First-principles data

[r²SCAN] InGaZnO4 in a low-density amorphous state at 5.53 g/cm³, Ga atom (neighbours O at 1.83, 1.87 and 1.95 Å; nearest metal Ga at 2.76 Å; 1.83 Å from the defect) with the most spin in its sphere at an O vacancy (charge +1; the missing O was bonded to 3 In and 1 Ga; nearest metals Ga at 1.8 Å, In at 2.3 Å, In at 2.5 Å, In at 2.7 Å and Ga at 3.3 Å) (remark: not checked against measurements; a learned potential made the glass; this method's Ga and In couplings were 30 to 70% too small in two measured radicals; the isotropic part lacks core polarization; this form is never the stable one in HSE06): isotropic ⁶⁹Ga hyperfine coupling = 2850 MHz, principal ⁶⁹Ga hyperfine value (smallest in size) = 2772 MHz, principal ⁶⁹Ga hyperfine value (middle in size) = 2775 MHz, principal ⁶⁹Ga hyperfine value (largest in size) = 3002 MHz
[HSE06 on r2SCAN geometries] amorphous Ga2O3 (a-Ga2O3), Ga atom (neighbours O at 1.90, 1.90, 1.92, 1.99 and 2.00 Å; nearest metal Ga at 2.84 Å; 3.65 Å from the defect) at an O vacancy (charge +1; the missing O was bonded to 3 Ga; nearest metals Ga at 1.7 Å, Ga at 2.1 Å, Ga at 2.4 Å, Ga at 2.6 Å and Ga at 3.3 Å) (remark: not checked against measurements; a learned potential made the glass; this method's Ga and In couplings were 30 to 70% too small in two measured radicals; the isotropic part lacks core polarization; this form is never the stable one in HSE06): isotropic ⁶⁹Ga hyperfine coupling = 31.4 MHz, principal ⁶⁹Ga hyperfine value (smallest in size) = 29.9 MHz, principal ⁶⁹Ga hyperfine value (middle in size) = 30.3 MHz, principal ⁶⁹Ga hyperfine value (largest in size) = 34.1 MHz
[LAK on r2SCAN geometries] amorphous Ga-Zn mixed oxide with a molar Ga-to-Zn ratio of 1:1, Ga atom (neighbours O at 1.83, 1.86, 1.88 and 1.92 Å; nearest metal Ga at 2.75 Å; 1.89 Å from the defect) at an O vacancy (charge +1; the missing O was bonded to 2 Ga and 1 Zn; nearest metals Ga at 1.7 Å, Ga at 1.9 Å, Zn at 2.6 Å, Zn at 2.8 Å and Ga at 3.3 Å) (remark: not checked against measurements; a learned potential made the glass; it may ionize in a larger cell; the isotropic part lacks core polarization; this form is never the stable one in HSE06): isotropic ⁶⁹Ga hyperfine coupling = 201 MHz, principal ⁶⁹Ga hyperfine value (smallest in size) = 192 MHz, principal ⁶⁹Ga hyperfine value (middle in size) = 192 MHz, principal ⁶⁹Ga hyperfine value (largest in size) = 219 MHz
[LAK on r2SCAN geometries] amorphous Ga-Zn mixed oxide with a molar Ga-to-Zn ratio of 5:1, Ga atom (neighbours O at 1.85, 1.85, 1.86, 1.89 and 2.29 Å; nearest metal Ga at 3.00 Å; 3.01 Å from the defect) at interstitial H (charge 0; as H on metal; nearest metals Ga at 2.0 Å, Ga at 2.4 Å, Ga at 2.9 Å, Ga at 3.0 Å and Ga at 3.0 Å) (remark: a learned potential made the glass; the isotropic part lacks core polarization; this form is never the stable one in HSE06): isotropic ⁶⁹Ga hyperfine coupling = -23.5 MHz, principal ⁶⁹Ga hyperfine value (smallest in size) = -22.2 MHz, principal ⁶⁹Ga hyperfine value (middle in size) = -23.9 MHz, principal ⁶⁹Ga hyperfine value (largest in size) = -24.5 MHz